{"formula": "GeO56Si7V16", "sg": "R-3", "xc": "r2SCAN", "density [g/cm³]": 3.02, "energy above competing phases [meV/atom]": 53, "cohesive energy [eV/atom]": 5.92}
{"formula": "B2Te3", "sg": "Cc", "case": "no spin", "xc": "r2SCAN+rVV10", "density [g/cm³]": 6.04, "cohesive energy [eV/atom]": 3.74}
{"formula": "h-boron nitride", "sg": "P6_3/mmc", "case": "carbon substitutional on nitrogen (C_N)", "xc": "the study of a defect (r2SCAN+rVV10, against HSE06's band edges)", "defect's formation energy in mid-gap, under the growth that favours it [eV]": 1.56}
{"formula": "CuAu-ordered Ga2SbAs", "sg": "P-4m2", "xc": "r2SCAN+rVV10", "mean surface energy of the equilibrium shape [J/m²]": 0.732, "share of the equilibrium shape on its main form of face [%]": 59, "flatness of the equilibrium shape": 1, "elongation of the equilibrium shape": 1, "sphericity of the equilibrium shape": 0.93, "formation energy of a 5 nm particle [eV per atom]": -0.139}
{"formula": "AuCu3-type uranium trialuminide", "xc": "r2SCAN", "root-mean-square Fermi velocity [10⁵ m/s]": 5.82, "plasma frequency along a [eV]": 4.83, "plasma frequency along b [eV]": 4.83, "plasma frequency along c [eV]": 4.83}
{"formula": "Co4TaZr (110)", "sg": "F-43m", "xc": "r2SCAN", "surface energy [J/m2]": 2.57}
{"formula": "Ba4Hf3O10", "sg": "I4/mmm", "xc": "G0W0@r2SCAN (with r2SCAN's spin-orbit coupling added)", "computed excess of the least direct gap over the band gap by G0W0 with spin-orbit coupling [eV]": 0.06}
{"formula": "Cd5Se4Te", "sg": "I-4", "xc": "r2SCAN+rVV10", "shear modulus [GPa]": 14, "Young's modulus [GPa]": 39}
{"formula": "Ba9Ge4O", "sg": "I4/m", "xc": "HSE06", "computed least direct gap [eV]": 0.54}
{"formula": "Ga2PTi6", "sg": "P-62m", "xc": "r2SCAN", "computed band gap [eV]": 0.00}
{"formula": "tetragonal zircon bismuth vanadate", "xc": "HSE06", "computed least direct gap [eV]": 3.67}
{"formula": "Bi3O2Se3", "sg": "I4/mmm", "xc": "HSE06", "computed least direct gap [eV]": 0.91, "computed band gap with spin-orbit coupling [eV]": 0.38}